DFT results

isolated Sn⁰–La⁰ atom pair, lowest of the calculated electronic states / scalar-relativistic r2SCAN / highest occupied orbital energy (0.8 Å apart) -3.44 eV / highest occupied orbital energy (0.9 Å apart) -3.03 eV / highest occupied orbital energy (1 Å apart) -3.15 eV / highest occupied orbital energy (1.1 Å apart) -2.42 eV / highest occupied orbital energy (1.2 Å apart) -3.07 eV / highest occupied orbital energy (1.3 Å apart) -3.30 eV
isolated Be⁰–Lu⁰ atom pair, lowest of the calculated electronic states / scalar-relativistic r2SCAN / highest occupied orbital energy (1 Å apart) -3.88 eV / highest occupied orbital energy (1.1 Å apart) -3.96 eV / highest occupied orbital energy (1.2 Å apart) -3.99 eV / highest occupied orbital energy (1.3 Å apart) -3.97 eV / highest occupied orbital energy (1.4 Å apart) -3.87 eV / highest occupied orbital energy (1.5 Å apart) -3.67 eV
an isolated pair of neutral F and Cs atoms, lowest electronic state found / scalar-relativistic r2SCAN / highest occupied orbital energy (1.8 Å apart) -5.29 eV / highest occupied orbital energy (2 Å apart) -5.59 eV
isolated P⁰–Nb⁰ atom pair, lowest of the calculated electronic states / scalar-relativistic r2SCAN / highest occupied orbital energy (0.5 Å apart) -5.02 eV / highest occupied orbital energy (0.6 Å apart) -4.71 eV / highest occupied orbital energy (0.7 Å apart) -4.89 eV / highest occupied orbital energy (0.8 Å apart) -5.31 eV / highest occupied orbital energy (0.9 Å apart) -3.71 eV / highest occupied orbital energy (1 Å apart) -3.60 eV
an isolated pair of neutral Al and Rb atoms, lowest electronic state found / scalar-relativistic r2SCAN / highest occupied orbital energy (1.8 Å apart) -3.09 eV / highest occupied orbital energy (2 Å apart) -2.98 eV / highest occupied orbital energy (2.2 Å apart) -2.86 eV / highest occupied orbital energy (2.4 Å apart) -2.74 eV / highest occupied orbital energy (2.6 Å apart) -2.63 eV / highest occupied orbital energy (2.8 Å apart) -2.52 eV
isolated I⁰–Ir⁰ atom pair, lowest of the calculated electronic states / scalar-relativistic r2SCAN / highest occupied orbital energy (0.9 Å apart) -5.59 eV / highest occupied orbital energy (1 Å apart) -5.86 eV / highest occupied orbital energy (1.1 Å apart) -5.68 eV / highest occupied orbital energy (1.2 Å apart) -5.07 eV / highest occupied orbital energy (1.3 Å apart) -5.31 eV / highest occupied orbital energy (1.4 Å apart) -5.34 eV
isolated Tc⁰–Pb⁰ atom pair, lowest of the calculated electronic states / scalar-relativistic r2SCAN / highest occupied orbital energy (1.5 Å apart) -3.60 eV / highest occupied orbital energy (1.6 Å apart) -4.00 eV / highest occupied orbital energy (1.8 Å apart) -3.66 eV / highest occupied orbital energy (2 Å apart) -4.12 eV / highest occupied orbital energy (2.2 Å apart) -4.45 eV / highest occupied orbital energy (2.4 Å apart) -4.72 eV
isolated Rb⁰–Lu⁰ atom pair, lowest of the calculated electronic states / scalar-relativistic r2SCAN / highest occupied orbital energy (1.4 Å apart) -2.75 eV / highest occupied orbital energy (1.5 Å apart) -2.48 eV / highest occupied orbital energy (1.6 Å apart) -2.57 eV / highest occupied orbital energy (1.8 Å apart) -2.42 eV / highest occupied orbital energy (2 Å apart) -2.20 eV / highest occupied orbital energy (2.2 Å apart) -2.26 eV
an isolated pair of neutral Be and Pb atoms, lowest electronic state found / scalar-relativistic r2SCAN / highest occupied orbital energy (1.6 Å apart) -5.17 eV / highest occupied orbital energy (1.8 Å apart) -5.33 eV / highest occupied orbital energy (2 Å apart) -5.01 eV / highest occupied orbital energy (2.2 Å apart) -4.76 eV
isolated Y⁰–Au⁰ atom pair, lowest of the calculated electronic states / scalar-relativistic r2SCAN / highest occupied orbital energy (0.8 Å apart) -3.91 eV / highest occupied orbital energy (0.9 Å apart) -3.71 eV / highest occupied orbital energy (1 Å apart) -3.66 eV / highest occupied orbital energy (1.1 Å apart) -3.62 eV / highest occupied orbital energy (1.2 Å apart) -3.55 eV / highest occupied orbital energy (1.3 Å apart) -3.44 eV
an isolated pair of neutral S and Hf atoms, lowest electronic state found / scalar-relativistic r2SCAN / highest occupied orbital energy (2 Å apart) -4.96 eV
isolated K⁰–Ir⁰ atom pair, lowest of the calculated electronic states / scalar-relativistic r2SCAN / highest occupied orbital energy (1.3 Å apart) -5.43 eV / highest occupied orbital energy (1.4 Å apart) -5.31 eV / highest occupied orbital energy (1.5 Å apart) -4.77 eV / highest occupied orbital energy (1.6 Å apart) -4.25 eV / highest occupied orbital energy (1.8 Å apart) -3.53 eV / highest occupied orbital energy (2 Å apart) -4.28 eV
isolated B⁰–Se⁰ atom pair, lowest of the calculated electronic states / scalar-relativistic r2SCAN / highest occupied orbital energy (0.8 Å apart) -2.83 eV / highest occupied orbital energy (0.9 Å apart) -3.91 eV / highest occupied orbital energy (1 Å apart) -4.99 eV / highest occupied orbital energy (1.1 Å apart) -5.76 eV / highest occupied orbital energy (1.2 Å apart) -6.25 eV / highest occupied orbital energy (1.3 Å apart) -6.61 eV
isolated Al⁰–K⁰ atom pair, lowest of the calculated electronic states / scalar-relativistic r2SCAN / highest occupied orbital energy (2.6 Å apart) -2.66 eV / highest occupied orbital energy (2.8 Å apart) -2.84 eV
an isolated pair of neutral Rh and W atoms, lowest electronic state found / scalar-relativistic r2SCAN / highest occupied orbital energy (0.9 Å apart) -4.19 eV / highest occupied orbital energy (1 Å apart) -4.46 eV / highest occupied orbital energy (1.1 Å apart) -4.08 eV / highest occupied orbital energy (1.2 Å apart) -3.83 eV / highest occupied orbital energy (1.3 Å apart) -3.85 eV / highest occupied orbital energy (1.4 Å apart) -3.87 eV
isolated Ag⁰–In⁰ atom pair, lowest of the calculated electronic states / scalar-relativistic r2SCAN / highest occupied orbital energy (0.8 Å apart) -5.57 eV / highest occupied orbital energy (0.9 Å apart) -5.88 eV / highest occupied orbital energy (1 Å apart) -5.61 eV / highest occupied orbital energy (1.1 Å apart) -5.55 eV / highest occupied orbital energy (1.2 Å apart) -5.05 eV / highest occupied orbital energy (1.3 Å apart) -4.37 eV